Simulation summary

BaSrMgMoO6 (space group F-43m) by r2SCAN -> mean electron mass 1.12 m_e
NaLiV2S4 (space group #164), lattice parameters set to NaLiTa2S4 values by PBEsol (remark: without LO-TO splitting) -> top optical phonon 427 cm-1
SrLa (space group #129), lattice parameters set to CaLa values by mBEEF -> density of states within about 0.2 eV of the Fermi level 1.006 states/eV per atom
Hf6NiGe2 (space group #189), under uniaxial strain of +1% in the [0001] direction by PBEsol (remark: without LO-TO splitting) -> top optical phonon 221 cm-1